Simulation summary

r2SCAN+SOC gives the (010) surface of BaZnInGa2 (Imm2) (11.3 Å film) (remark: doubtful) a density of states within about 0.2 eV of the Fermi level of 0.465 states/eV per atom.